Task: estimate the r²SCAN with HSE06 band edges result for N on Te's site in Cu2In2TeS3 [C2] (in the growth that favours it most).
Answer: defect formation energy at the valence band maximum (q = 0) 3.22 eV and defect formation energy at the valence band maximum (q = -1) 3.26 eV

Q: What does r²SCAN with HSE06 band edges give for Li on Mg's site in Ba2Mg3F10 [C2/m] (site 4i at 0.32 0 0.98) (remark: further charges may be stable)?
A: The free-to-bound emission linewidth at 300 K (electron capture in charge state 0) is 1.00 eV.

Task: estimate the DFT-HSE06 result for the B-In pair (B<sub>Ga</sub>–In<sub>Ga</sub>) in cubic gallium arsenide.
Answer: pairing energy (> 0 is attractive) for B<sub>Ga</sub><sup>0</sup> + In<sub>Ga</sub><sup>0</sup> → (B<sub>Ga</sub>-In<sub>Ga</sub>)<sup>0</sup> 0.05 eV

Task: estimate the r²SCAN with HSE06 band edges result for a vacant vanadium site in BaZn<sub>3</sub>V<sub>2</sub>O<sub>8</sub>(OH)<sub>2</sub> [R-3m] (remark: By its imaginary polar vibration the perfect crystal would distort at 0 K, and these numbers are for the undistorted form).
Answer: number of unpaired electrons per defect of charge -5 0.00

Q: What does r²SCAN+rVV10 give for indium monotelluride [R3m]?
A: The monolayer electron affinity is 3.73 eV, the monolayer thickness between outermost atomic centers is 5.55 Å, the monolayer strain on release from the crystal is -0.3 %, the interlayer spacing in the crystal is 8.89 Å and the closest atomic contact between neighboring layers is 4.17 Å.

Task: estimate the DFT-HSE06 result for the As-S pair (As<sub>N</sub>–S<sub>N</sub>) in wurtzite gallium nitride.
Answer: pairing energy (> 0 is attractive) for As<sub>N</sub><sup>+1</sup> + S<sub>N</sub><sup>+1</sup> → (As<sub>N</sub>-S<sub>N</sub>)<sup>+2</sup> -0.26 eV and pairing energy (> 0 is attractive) for As<sub>N</sub><sup>0</sup> + S<sub>N</sub><sup>+1</sup> → (As<sub>N</sub>-S<sub>N</sub>)<sup>+1</sup> -0.03 eV

Q: What does DFT-r2SCAN give for the (013) surface of Ir3B2 [Imma] (ending in half a plane of Ir over B)?
A: The work function is 5.27 eV.

Task: estimate the DFT-r2SCAN result for a (010)-oriented surface of CaAlO(BO<sub>3</sub>) [Ccc2] (O-terminated, with Ca beneath).
Answer: outward displacement of the outermost O atoms relative to the slab centre -0.11 Å

Task: estimate the DFT-r2SCAN result for BaZnAsF [P4/nmm].
Answer: energy above the convex hull 0.0 meV atom⁻¹, cohesive energy E<sub>c</sub> 3.93 eV atom⁻¹ and crystallographic density D<sub>x</sub> 5.75 g cm⁻³

Task: estimate the r²SCAN with HSE06 band edges result for Ca vacancy in Ca3AlP3 [Pnma] (site 4c at 0.35 0.25 0.0).
Answer: number of unpaired electrons per defect of charge -1 1 and number of unpaired electrons per defect of charge -2 0.00

Task: estimate the r²SCAN with HSE06 band edges result for a F substitutional on O in MgMoO<sub>4</sub>·H<sub>2</sub>O [P-1] (atomic position 2i: 0.14, 0.63, 0.83).
Answer: ε(0/+1) − E<sub>v</sub> 4.00 eV and E<sub>c</sub> − ε(0/+1) 1.70 eV

Q: What does DFT-HSE06 give for gallium niobate (001) [C2/m] (terminated by 2 O, with Ga beneath, from the bulk band edges)?
A: The ionization potential (IP) is 8.22 eV.